| crystal | symmetry | system | theory | result |
|---|---|---|---|---|
| GaAlH₄SeSBrCl₅ | P1, triclinic | gap: G0W0 | the Bethe-Salpeter equation (on r2SCAN's bands) | S_1 exciton binding energy (BSE) 1.376 eV; E(first bright exciton) − E(S_1) 0.000 meV; offset above S_1 of the lowest singlet exciton that is not optically dark 0.000 meV; total oscillator strength f_tot of the first bright exciton 0.17 per nm³; oscillator strength of the first bright exciton along its strongest polarization direction 0.5 per nm³; E(S_1) − E(T_1) 472.7 meV |
| Rb7Th2PSe10 | Cm | - | the Bethe-Salpeter equation (on r2SCAN's bands) | S_1 exciton binding energy (BSE) 0.910 eV; offset above S_1 of the lowest singlet exciton that is not optically dark 0.000 meV; E(S_1) − E(T_1) 253.8 meV |